Q: What does HSE06 hybrid DFT give for Mn5RuSc4Sn2 (C2/m, monoclinic)?
A: The formation energy is -0.21 eV/atom.

Q: What does optPBE-vdW give for MgNbCu4 (F-43m)?
A: The formation energy is 0.08 eV/atom.

Task: estimate the HSE06+D3(BJ) result for NbS3TeZr (P3m1, trigonal).
Answer: formation energy -1.33 eV/atom

Task: estimate the RPA@r2SCAN result for 2H-AlAuO2.
Answer: formation energy -2.12 eV/atom

Q: What does r2SCAN meta-GGA give for AlAs2Ga2P (I-4m2, tetragonal)?
A: The formation energy is -0.53 eV/atom.

Q: What does r2SCAN+rVV10 give for HfS4W (P-6m2, hexagonal) (remark: doubtful: it includes the strain energy of another functional's geometry)?
A: The formation energy is -1.22 eV/atom.

Q: What does PET-MAD-S 1.6 (machine-learned potential) give for MgCd7SSe7 (P3m1)?
A: The formation energy is -0.86 eV/atom.

Q: What does r2SCAN meta-GGA give for AsBiO4 (Pbcn, orthorhombic)?
A: The formation energy is -1.42 eV/atom.
When AsBiO4 (phase not stated) is measured, the formation enthalpy is -795.21 kJ/mol (298.15 K).

Q: What does r2SCAN meta-GGA give for Br5CaClPb2 (Cm, monoclinic) (remark: doubtful: it includes the strain energy of another functional's geometry)?
A: The formation energy is -1.64 eV/atom.

Task: estimate the mBEEF result for N2NbTi3 (Imm2, orthorhombic) (remark: doubtful: it includes the strain energy of another functional's geometry).
Answer: formation energy -1.23 eV/atom

Q: What does r2SCAN+SOC give for Cd2HgMg2Te5 (R3m, rhombohedral) (remark: doubtful: it includes the strain energy of another functional's geometry)?
A: The formation energy is -0.68 eV/atom.

Q: What does HSE06 hybrid DFT give for AgNi4Zn5 (P4/mmm, tetragonal) (remark: doubtful: it includes the strain energy of another functional's geometry)?
A: The formation energy is -0.21 eV/atom.